Computed values

r²SCAN+U run on CaCo(PO₄)₂ (C2/m, #12) finished: worst-axis ρ0λ = 182 ×10⁻¹⁶ Ω m², degree of transport spin polarisation = 100 %
r²SCAN run on CaMg₆ZnO₈ (P4/mmm, #123) finished: CBM effective mass = 0.37 m_0